Calculated properties

Within GGA-PBEsol, Cs2RbAsF6 (Fm-3m) is found to have a mean atomic volume of 20.7 Å³ per atom.